Calculated properties

VGa2 (P6_422) by rSCAN → atomic volume 14.9 Å3/atom
ordered AuAl1.25Ga0.75 (P-42m), P-42m order with 58% unlike pairs by MACE-MPA-0 (machine-learned potential) → atomic volume 18.9 Å3/atom
LaTiGe (P4/nmm) by DFT (PBE) → atomic volume 23.9 Å3/atom
CSi3 (Imm2) by RPBE → atomic volume 15.4 Å3/atom
PbHgTe2 (P3m1) by PET-MAD-S 1.6+D3(BJ) (machine-learned potential) → atomic volume 40.5 Å3/atom
Pt3Ni4 (C2/m), no spin by DFT (PBE) → atomic volume 13.1 Å3/atom
Sr2Co5Cd5 (P-6m2) by SevenNet-l3i5 (machine-learned potential) → atomic volume 20.4 Å3/atom
Ga3P2As (P3m1) by PET-OMat-S (machine-learned potential) → atomic volume 21.8 Å3/atom